Computed values

| Formula | Case | Theory | Remark | Result |
|---|---|---|---|---|
| bare SnO2(110) in the rutile structure | ordered monolayer of the thiol C12H10S (R-SH → RS* + H*, R = biphenyl-4-yl, H* on a surface anion), 1-molecule cell, 2.33 molecules/nm² | rev-vdW-DF2 | sensitive to the slab's thickness | average number of bonds formed with the substrate 1 per molecule; S(molecule)–Sn(surface) bond length 2.52 angstrom |
| bare (111)-oriented rhodium surface | ordered monolayer of the carboxylic acid C13H10O2 (R-COOH → RCOO* + ½ H2, R = biphenyl-4-yl), 1-molecule cell, 3.22 molecules/nm² | rev-vdW-DF2 | - | average number of bonds formed with the substrate 2 per molecule; average adsorbate–substrate bond length d(O–Rh) 2.08 angstrom |
| bare (100)-oriented copper surface | ordered monolayer of the thiol C7H8S (R-SH → RS* + ½ H2, R = benzyl), 2-molecule cell, 5.26 molecules/nm² | rev-vdW-DF2 | without the metal adatoms that real thiolates bind | average number of bonds formed with the substrate 3 per molecule; average adsorbate–substrate bond length d(S–Cu) 2.35 angstrom |
| bare GeO2(110) in the rutile structure | ordered monolayer of C6H6O (R-OH → RO* + H*, R = phenyl, H* on a surface anion), 3-molecule cell, 4.2 molecules/nm² | rev-vdW-DF2 | sensitive to the slab's thickness; protons moved, so the layer isn't quite the equation's product | average number of bonds formed with the substrate 1 per molecule; average adsorbate–substrate bond length d(O–Ge) 1.99 angstrom |